First-principles data

According to DD-PBE0 on HSE06 geometries, a complex of an Y atom occupying a Zr lattice site and a C atom occupying an O lattice site in monoclinic zirconia (P2₁/c) (charge +2, spin 1/2, on the O site with 3 Zr at a mean 2.09 Å, about C1 symmetry, nucleus: Zr with 6 O at 2.04 to 2.32 Å and 1 C at 2.54 Å, 2.54 Å from the atom with the most spin) (remark: the sign means little, as η is near 1) has a CQ(⁹¹Zr) of 40.3 MHz.
According to PBEsol on HSE06 geometries, a complex of a missing O atom and a Ta atom occupying a Hf lattice site in HfZrO₄ (HZO) (Pc) (polar orthorhombic phase, Hf and Zr in alternate (001) planes, charge -2, spin 1/2, on the O site with 1 Hf and 2 Zr at a mean 2.11 Å, about C1 symmetry, nucleus: Zr with 6 O at 2.03 to 2.31 Å, 3.06 Å from the atom with the most spin) (remark: not checked against measurements) has a CQ(⁹¹Zr) of 23.1 MHz.